First-principles data

| compound | case | functional | remark | result |
|---|---|---|---|---|
| amorphous Al2O3 with 7.2 OH per nm² | reaction C4H7O2* + H2 → nPrCOOH + H* at a full inhibitor layer of butanoic acid (bound by nPrCOOH + OH* → C4H7O2* + H2O; 4.5 per nm²), 1.11 nm² cell, gas at 10 Pa | transition-state theory on rev-vdW-DF2//r2SCAN+rVV10 | r2SCAN+rVV10 missed its lab check on layers' densities and losses; one patch of a glass that a learned potential made; the reference surface relaxed to a lower form; the slab has a lower form | Ea,des of the gaseous product at 250 °C (Arrhenius) 0.66 eV; log10 k in s⁻¹ for the product desorption step at 250 °C 10.9 |
| amorphous HfO2 with 6.7 OH per nm² | reaction OH* + BuSH → SBu* + H2O (BuSH = butanethiol), 1.19 nm² cell, gas at 10 Pa | transition-state theory on HSE06-D3(BJ)//r2SCAN+rVV10 | not checked against measurements; one patch of a glass that a learned potential made | Ea,des of the gaseous product at 250 °C (Arrhenius) 0.75 eV; log10 k in s⁻¹ for the product desorption step at 250 °C 9.2 |
| TiN(100) (clean surface) | reaction C3H7O* + H2 → iPrOH + H* at a full inhibitor layer of isopropanol (bound by iPrOH → C3H7O* + ½ H2; 5.0 per nm²), 1.78 nm² supercell, gas pressure 10 Pa | transition-state theory on rev-vdW-DF2//r2SCAN+rVV10 | r2SCAN+rVV10 missed its lab check on layers' densities and losses; the reference surface relaxed to a lower form | Ea,des of the gaseous product at 250 °C (Arrhenius) 0.79 eV; log10 k in s⁻¹ for the product desorption step at 250 °C 10.9; log10 of the reaction probability at 250 °C -12.0 |
| bare Mo(110) | reaction [O]* + Mo(CO)6 → [O]Mo(CO)5* + CO at a full inhibitor layer of acetic acid (bound by AcOH → C2H3O* + O* + ½ H2; 3.9 per nm²), 1.54 nm² cell, gas at 10 Pa | transition-state theory on rev-vdW-DF2//r2SCAN+rVV10 | not checked against measurements; with estimated vibrations | Ea,des of the gaseous product at 250 °C (Arrhenius) 1.14 eV; log10 k in s⁻¹ for the product desorption step at 250 °C 8.0 |
| clean (111) facet of Cu | reaction C4H7O2* + H2O → nPrCOOH + OH* at a full inhibitor layer of butanoic acid (bound by nPrCOOH → C4H7O2* + ½ H2; 6.1 per nm²), 1.48 nm² supercell, gas pressure 10 Pa | transition-state theory on rev-vdW-DF2//r2SCAN+rVV10 | r2SCAN+rVV10 missed its lab check on layers' densities and losses; may be too slow, as its settled product isn't used | Ea,des of the gaseous product at 250 °C (Arrhenius) 0.67 eV; log10 k in s⁻¹ for the product desorption step at 250 °C 11.1 |
| AlN(0001), with NH2 on three in four of the top Al atoms and NH3 on the rest, carrying the product of N-H* + MoO2(acac)2 → N-MoO(OH)(acac)2* | reaction MoO(OH)(acac)2* + H2 → MoHO(OH)(acac)* + Hacac, 1.00 nm² supercell, gas pressure 10 Pa | transition-state theory on r2SCAN+rVV10 | not checked against measurements; the polar slab has an unscreened field; the precursor's own reaction is doubtful; with estimated vibrations | Ea,des of the gaseous product at 250 °C (Arrhenius) 0.81 eV; log10 of the pre-exponential factor for product desorption in s⁻¹ at 250 °C 17.2; log10 k in s⁻¹ for the product desorption step at 250 °C 9.4 |
| amorphous WO3 with 4.1 OH per nm² (a model of tungsten's native oxide), carrying the product of O-H* + Ru(dmpd)2 → O-Ru(dmpd)* + Hdmpd | reaction Ru(dmpd)* + H2 → RuH* + Hdmpd, 1.46 nm² cell, gas at 10 Pa | transition-state theory on rev-vdW-DF2//r2SCAN+rVV10 | not checked against measurements; a structure isn't fully relaxed; one patch of a glass that a learned potential made; the precursor's own reaction is doubtful | Ea,des of the gaseous product at 250 °C (Arrhenius) 3.59 eV; log10 k in s⁻¹ for the product desorption step at 250 °C -14.6 |
| amorphous MoO3 with 4.1 OH per nm² (a model of molybdenum's native oxide) | reaction O-H* + Ru(EtCp)2 → O-Ru(EtCp)* + EtCpH (Ru(EtCp)2 = bis(ethylcyclopentadienyl)ruthenium) at a full inhibitor layer of acetic acid (bound by AcOH + OH* → C2H3O2* + H2O; 4.1 per nm²), less one molecule per cell,, 1.46 nm² cell, gas at 10 Pa | transition-state theory on HSE06-D3(BJ)//r2SCAN+rVV10 | not checked against measurements; one patch of a glass that a learned potential made; the reference layer relaxed to a lower form; with estimated vibrations | Ea,des of the gaseous product at 250 °C (Arrhenius) 1.36 eV; log10 k in s⁻¹ for the product desorption step at 250 °C 5.5 |
| a-SiO₂ slab with 4.1 surface OH per nm² | reaction C5H10F3OSi* + H* → C5H11F3OSi at a full inhibitor layer of (dimethylamino)dimethyl(3,3,3-trifluoropropyl)silane (bound by SiMe2(C2H4CF3)(NMe2) + H* → SiC5H10F3* + C2H7N; 2.1 per nm²), surface cell area 1.45 nm² | transition-state theory on ωB97M-V//r2SCAN+rVV10 | r2SCAN+rVV10 missed its lab check on layers' densities and losses; one patch of a glass that a learned potential made; the reference surface relaxed to a lower form; the slab has a lower form | Ea,des of the gaseous product at 250 °C (Arrhenius) 0.83 eV; log10 k in s⁻¹ for the product desorption step at 250 °C 9.8 |
| a-Si₃N₄ with 4.3 NH₂/nm² and 4.3 NH/nm² | reaction N-H* + Co(iPr-amd)2 → N-Co(iPr-amd)* + HiPr-amd (Co(iPr-amd)2 = bis(N,N'-diisopropylacetamidinato)cobalt), 2.33 nm² supercell, gas pressure 10 Pa | transition-state theory on rev-vdW-DF2//r2SCAN+rVV10 | not checked against measurements; its edge-sharing tetrahedra may be unusually reactive; one patch of a glass that a learned potential made; the slab has a lower form | Ea,des of the gaseous product at 250 °C (Arrhenius) 0.84 eV; log10 k in s⁻¹ for the product desorption step at 250 °C 11.2 |
| wurtzite-type CoO(0001) surface with a bridging OH coverage of 5.7 nm⁻² (model of the native oxide of Co) | reaction Mo(PhEt)2 → Mo(PhEt)* + PhEt (Mo(PhEt)2 = bis(ethylbenzene)molybdenum), 1.40 nm² supercell, gas pressure 10 Pa | transition-state theory on HSE06-D3(BJ)//r2SCAN+rVV10 | not checked against measurements | Ea,des of the gaseous product at 250 °C (Arrhenius) 0.74 eV; log10 k in s⁻¹ for the product desorption step at 250 °C 10.3 |
| Si0.5Ge0.5(100), with OH on each dimer's Si and H on its Ge, on alternate sides of the row | reaction Ge-H* + Ru(EtCp)2 → Ge-Ru(EtCp)* + EtCpH (Ru(EtCp)2 = bis(ethylcyclopentadienyl)ruthenium), 1.22 nm² cell, gas at 10 Pa | transition-state theory on r2SCAN+rVV10 | not checked against measurements; one random arrangement of the alloy | Ea,des of the gaseous product at 250 °C (Arrhenius) 1.67 eV; log10 of the pre-exponential factor for product desorption in s⁻¹ at 250 °C 19.4; log10 k in s⁻¹ for the product desorption step at 250 °C 3.4 |
| Si(100)-(2×1), with one H on each dimer atom, carrying the product of Si-H* + MoO2Cl2 → Si-MoO2Cl* + HCl (with one of its O inserted into a bond of the surface) | reaction MoOCl(μ-O)* + H2 → MoHO(μ-O)* + HCl, 1.18 nm² supercell, gas pressure 10 Pa | transition-state theory on rev-vdW-DF2//r2SCAN+rVV10 | not checked against measurements; the precursor's own reaction is doubtful | Ea,des of the gaseous product at 250 °C (Arrhenius) 0.62 eV; log10 k in s⁻¹ for the product desorption step at 250 °C 10.2 |